Computed values

According to rev-vdW-DF2, NiI adsorbed on the Al/Ni-terminated NiAl(110) surface has a nearest-neighbour Ni_ads–Al_surf distance of 2.28 Å, a shortest bond from adsorbate Ni to surface Ni of 2.40 Å, a nearest-neighbour I_ads–Ni_surf distance of 2.69 Å and a Ni–I bond distance in the adsorbate of 2.45 Å.